First-principles data

Zn-Zr co-doped wurtzite AlN with 16.7% Zn and 16.7% Zr on the cation sites, film orientation (0001), +3% biaxial strain, single quasi-random Al32Zn8Zr8N48 supercell, lowest unconstrained path located for switching 48 formula units by HSE06 on r2SCAN+rVV10 geometries (remark: not checked against measurements) → polarisation switching barrier 56.4 meV per formula unit
Zn0.67Mg0.33O in the wurtzite structure with 4.17% of its O atoms removed without charge compensation, no applied stress, one quasirandom Zn32Mg16O46 supercell, lowest-energy route found for polarity inversion of 48 f.u., path unconstrained by r2SCAN+rVV10 (remark: not checked against measurements; the saddle is unconfirmed) → polarisation switching barrier 55.2 meV per formula unit
polar orthorhombic ZrO2 (space group 29) with a cation-site Ce fraction of 12.5%, (111) layer under equibiaxial strain of 0%, one Zr28Ce4O64 special quasi-random cell, domain-wall-free switching with interchange of spacer and polar sublayers by HSE06 on r2SCAN+rVV10 geometries (remark: not checked against measurements) → polarisation switching barrier 24.3 meV per formula unit
wz-Al0.75Sc0.25N with Zr and compensating vacancies on 6.25% and 2.08% of the cation lattice sites, respectively, (0001) layer under equibiaxial strain of -3%, one Al32Sc12Zr3N48 special quasi-random cell, domain-wall-free polarity inversion through the h-BN-like layered structure by HSE06 on r2SCAN+rVV10 geometries (remark: not checked against measurements) → polarisation switching barrier 384.1 meV per formula unit
polar orthorhombic HfO2 (Pca2₁) with N on 3.12% of anion sites, charge-compensated by vacancies on 1.56% of O sites, (111) film, +2% biaxial strain, Hf32O61N2 supercell, uniform switching with polar and spacer layers exchanging roles by LDA (remark: not checked against measurements; another path to the same state is lower) → polarisation switching barrier 117.2 meV per formula unit
Lu-substituted polar orthorhombic ZrO2 with Lu on 6.25% of cation sites and 1.56% of the O sites vacant to compensate it, (111) layer under equibiaxial strain of 0%, one Zr30Lu2O63 special quasi-random cell, domain-wall-free switching with interchange of spacer and polar sublayers by r²SCAN (remark: not checked against measurements) → polarisation switching barrier 33.5 meV per formula unit, E_reversed − E_initial (dopants fixed in place) 13.1 meV per formula unit, half of the polarisation reversal 2P_s along the c-axis 46.7 μC/cm2
polar orthorhombic (Pca21) HfO2 with Ba on 6.25% of the cation sites and Ta on 12.5% of the cation sites, stress-free, one quasi-random Hf26Ta4Ba2O64 cell, uniform polarization reversal with oxygen crossing the cation planes, through Pbcm by r²SCAN (remark: not checked against measurements) → polarisation switching barrier 110.2 meV per formula unit, E_reversed − E_initial (dopants fixed in place) 2.7 meV per formula unit, half of the polarisation reversal 2P_s along the c-axis 67.2 μC/cm2
wurtzite-type ZnS with calcium substituted on 8.33% of the cation sites, fully relaxed, one Zn44Ca4S48 SQS, uniform switching through the layered hexagonal (P6_3/mmc) structure by r²SCAN (remark: not checked against measurements) → polarisation switching barrier 288.4 meV per formula unit, E_reversed − E_initial (dopants fixed in place) -0.2 meV per formula unit, half of the polarisation reversal 2P_s along the c-axis 60.2 μC/cm2
wurtzite AlN with Li on 2.08% of the cation sites and Si on 4.17% of the cation sites, stress-free, one quasi-random Al45Si2LiN48 cell, uniform polarization reversal through the layered hexagonal structure by LDA (remark: not checked against measurements) → polarisation switching barrier 188.7 meV per formula unit, E_reversed − E_initial (dopants fixed in place) -0.3 meV per formula unit, half of the polarisation reversal 2P_s along the c-axis 136.3 μC/cm2
Zn-substituted polar orthorhombic ZrO2 with Zn on 3.12% of cation sites and 1.56% of the O sites vacant to compensate it, (111) layer under equibiaxial strain of +2%, one Zr31ZnO63 special quasi-random cell, domain-wall-free polarization reversal through the tetragonal phase by HSE06 on r2SCAN+rVV10 geometries (remark: not checked against measurements) → polarisation switching barrier 13.5 meV per formula unit
polar orthorhombic (Pca21) Hf0.5Zr0.5O2 with Ti on 12.5% of the cation sites, (111) film at +2% biaxial strain, one quasi-random Hf14Zr14Ti4O64 cell, uniform polarization reversal through the tetragonal structure by PBEsol (remark: not checked against measurements) → polarisation switching barrier 36.3 meV per formula unit, E_reversed − E_initial (dopants fixed in place) 6.8 meV per formula unit, half of the polarisation reversal 2P_s along the c-axis 44.3 μC/cm2
In-Lu co-doped wurtzite AlN with 8.33% In and 8.33% Lu on the cation sites, fully relaxed, one Al40In4Lu4N48 SQS, uniform switching through the layered hexagonal (P6_3/mmc) structure by HSE06 on r2SCAN+rVV10 geometries (remark: not checked against measurements) → polarisation switching barrier 253.0 meV per formula unit
polar orthorhombic (Pca21) HfO2 with Ce on 12.5% of the cation sites, (111) film at +2% biaxial strain, one quasi-random Hf28Ce4O64 cell, uniform polarization reversal with oxygen crossing the cation planes, through Pbcm by LDA (remark: not checked against measurements) → polarisation switching barrier 172.4 meV per formula unit, E_reversed − E_initial (dopants fixed in place) -7.5 meV per formula unit, half of the polarisation reversal 2P_s along the c-axis 74.3 μC/cm2
Pca2₁ ZrO2 with Ba on 3.12% and Ta on 6.25% of the cation sites, zero stress, single Zr29Ta2BaO64 SQS, homogeneous polarization switching via the tetragonal phase by PBEsol (remark: not checked against measurements) → polarisation switching barrier 43.4 meV per formula unit, E_reversed − E_initial (dopants fixed in place) -5.7 meV per formula unit, half of the polarisation reversal 2P_s along the c-axis 54.2 μC/cm2
Sr-substituted polar orthorhombic HfO2 with Sr on 6.25% of cation sites and 3.12% of the O sites vacant to compensate it, (111) layer under equibiaxial strain of 0%, one Hf30Sr2O62 special quasi-random cell, domain-wall-free polarization reversal through the tetragonal phase by HSE06 on r2SCAN+rVV10 geometries (remark: not checked against measurements; the tetragonal structure is distorted) → polarisation switching barrier 67.7 meV per formula unit
Pca2₁ HfO2 with Ba on 3.12% and Mo on 3.12% of the cation sites, no applied stress, one quasirandom Hf30BaMoO64 supercell, lowest-energy route found for polarity inversion of 32 f.u., path unconstrained by r²SCAN (remark: not checked against measurements) → polarisation switching barrier 35.9 meV per formula unit
wurtzite AlN with Mg on 8.33% of the cation sites and Zr on 8.33% of the cation sites, (0001) film at -3% biaxial strain, one quasi-random Al40Mg4Zr4N48 cell, uniform polarization reversal through the layered hexagonal structure by r2SCAN+rVV10 (remark: not checked against measurements) → polarisation switching barrier 557.3 meV per formula unit, E_reversed − E_initial (dopants fixed in place) 6.7 meV per formula unit, half of the polarisation reversal 2P_s along the c-axis 140.4 μC/cm2
polar orthorhombic Hf0.5Zr0.5O2 (Pca2₁) with N on 3.12% of anion sites, charge-compensated by vacancies on 1.56% of O sites, film orientation (111), -2% biaxial strain, single quasi-random Hf16Zr16O61N2 supercell, lowest unconstrained path located for switching 32 formula units by HSE06 on r2SCAN+rVV10 geometries (remark: not checked against measurements) → polarisation switching barrier 29.7 meV per formula unit
wz-Zn0.67Mg0.33O with In and compensating vacancies on 4.17% and 2.08% of the cation lattice sites, respectively, fully relaxed, one Zn29Mg16In2O48 SQS, uniform switching through the layered hexagonal (P6_3/mmc) structure by r2SCAN+rVV10 (remark: not checked against measurements) → polarisation switching barrier 28.5 meV per formula unit, E_reversed − E_initial (dopants fixed in place) 0.1 meV per formula unit, half of the polarisation reversal 2P_s along the c-axis 75.0 μC/cm2
Y-substituted polar orthorhombic HfO2 with Y on 6.25% of cation sites and 1.56% of the O sites vacant to compensate it, (001) film with εxx = εyy = -1% in the film plane, one Hf30Y2O63 SQS supercell, homogeneous reversal via space group Pbcm, O atoms traversing the cation planes by HSE06 on r2SCAN+rVV10 geometries (remark: not checked against measurements) → polarisation switching barrier 187.3 meV per formula unit
Mg-substituted polar orthorhombic HfO2 with Mg on 6.25% of cation sites and 3.12% of the O sites vacant to compensate it, film orientation (111), -2% biaxial strain, single quasi-random Hf30Mg2O62 supercell, lowest unconstrained path located for switching 32 formula units by r²SCAN (remark: not checked against measurements) → polarisation switching barrier 18.9 meV per formula unit
Zn-Mo co-doped wurtzite GaN with 37.5% Zn and 12.5% Mo on the cation sites, fully relaxed, one Ga24Zn18Mo6N48 SQS, uniform switching through the layered hexagonal (P6_3/mmc) structure by HSE06 on r2SCAN+rVV10 geometries (remark: not checked against measurements; a structure wasn't relaxed in its final electronic state; a structure has almost no gap, so the k-mesh may be too coarse; the saddle didn't fully converge; an electronic state is unsure) → polarisation switching barrier 219.5 meV per formula unit
Zn-substituted polar orthorhombic Hf0.5Zr0.5O2 with Zn on 3.12% of cation sites and 1.56% of the O sites vacant to compensate it, film orientation (111), -2% biaxial strain, single quasi-random Zr16Hf15ZnO63 supercell, lowest unconstrained path located for switching 32 formula units by r²SCAN (remark: not checked against measurements) → polarisation switching barrier 26.5 meV per formula unit
Gd-substituted polar orthorhombic Hf0.5Zr0.5O2 with Gd on 12.5% of cation sites and 3.12% of the O sites vacant to compensate it, film orientation (111), 0% biaxial strain, single quasi-random Hf14Zr14Gd4O62 supercell, lowest unconstrained path located for switching 32 formula units by PBEsol (remark: not checked against measurements) → polarisation switching barrier 56.7 meV per formula unit
polar orthorhombic (Pca21) Hf0.5Zr0.5O2 with Sr on 3.12% of the cation sites and compensating vacancies on 1.56% of the O sites, (001) film at 0% biaxial strain, one quasi-random Zr16Hf15SrO63 cell, uniform polarization reversal with the polar and spacer layers swapping roles by LDA (remark: not checked against measurements) → polarisation switching barrier 56.1 meV per formula unit, E_reversed − E_initial (dopants fixed in place) 22.0 meV per formula unit, half of the polarisation reversal 2P_s along the c-axis 51.8 μC/cm2
Tm-substituted polar orthorhombic ZrO2 with Tm on 6.25% of cation sites and 1.56% of the O sites vacant to compensate it, zero stress, single Zr30Tm2O63 SQS, homogeneous polarization switching via Pbcm, O ions crossing the cation planes by LDA (remark: not checked against measurements) → polarisation switching barrier 135.3 meV per formula unit, E_reversed − E_initial (dopants fixed in place) 1.9 meV per formula unit, half of the polarisation reversal 2P_s along the c-axis 66.6 μC/cm2
ferroelectric Pca21-phase HfO2 with uncompensated V_O (3.12% of O sites), (001)-oriented film under -2% in-plane biaxial strain, Hf32O62 cell, homogeneous switching through the tetragonal structure by LDA (remark: not checked against measurements) → polarisation switching barrier 73.8 meV per formula unit, E_reversed − E_initial (dopants fixed in place) 0.0 meV per formula unit, half of the polarisation reversal 2P_s along the c-axis 63.2 μC/cm2
polar orthorhombic (Pca21) HfO2 with La on 6.25% of the cation sites and compensating vacancies on 1.56% of the O sites, with the dopants filling adjacent cation planes in turn, normal to the polar phase's b axis, stress-free, Hf30La2O63 cell, uniform polarization reversal with oxygen crossing the cation planes, through Pbcm by HSE06 on r2SCAN+rVV10 geometries (remark: not checked against measurements) → polarisation switching barrier 191.0 meV per formula unit
Ga-substituted polar orthorhombic Hf0.5Zr0.5O2 with Ga on 12.5% of cation sites and 3.12% of the O sites vacant to compensate it, film orientation (001), 0% biaxial strain, single quasi-random Hf14Zr14Ga4O62 supercell, lowest unconstrained path located for switching 32 formula units by PBEsol (remark: not checked against measurements) → polarisation switching barrier 62.2 meV per formula unit
wurtzite-type AlN substituted with magnesium on 6.25% of the cation sites and compensating nitrogen vacancies on 2.08% of the nitrogen sites, no applied stress, one quasirandom Al45Mg3N47 supercell, lowest-energy route found for polarity inversion of 48 f.u., path unconstrained by LDA (remark: not checked against measurements) → polarisation switching barrier 81.7 meV per formula unit
polar Pca2₁ ZrO2 with cation-site La and anion-site F fractions of 6.25% and 3.12% respectively, no applied stress, one quasirandom Zr30La2O62F2 supercell, lowest-energy route found for polarity inversion of 32 f.u., path unconstrained by r2SCAN+rVV10 (remark: not checked against measurements; its saddle is one of uniform reversal) → polarisation switching barrier 35.6 meV per formula unit
Pca2_1 HfO2:(Al,Gd) with 6.25% Al and 6.25% Gd on the cation sublattice and 3.12% charge-compensating V_O on the O sublattice, zero stress, single Hf28Al2Gd2O62 SQS, homogeneous polarization switching via Pbcm, O ions crossing the cation planes by r²SCAN (remark: not checked against measurements; the polar phase is strongly distorted) → polarisation switching barrier 175.5 meV per formula unit, E_reversed − E_initial (dopants fixed in place) 24.2 meV per formula unit, half of the polarisation reversal 2P_s along the c-axis 85.2 μC/cm2